## bare Rh(111), surface Rh atom (bonded to 9 Rh, and to N and 3 Si of the adsorbate; level with the adsorbate-free surface's top heavy atom) beside reacted trisilylamine (split into H3NSi3 (on Rh) and 6 × H (on Rh)), coverage 1.01 per nm²
PBEsol ΔSCF on r2SCAN+rVV10 geometries results
remark: its lab check passed, but had no case like this; other products may be lower
binding energy of the Rh 3d5/2 photoemission line (zero at the Fermi level, calibrated using one measured line): 307.33 eV
Rh 3d5/2 core-level shift with respect to the substrate line: 0.11 eV